According to vdW-DF3-opt2, SSiZr (#129) has an isotropic shear modulus of 94.9 GPa, a tensile modulus (isotropic) of 231 GPa, a ν_iso of 0.216, an elastic modulus C11 of 263 GPa, an elastic modulus C12 of 76.3 GPa and an elastic modulus C13 of 79.4 GPa. At the r²SCAN0 level, CaB4O7 (P21/c) shows a calculated E_gap of 8.7 eV.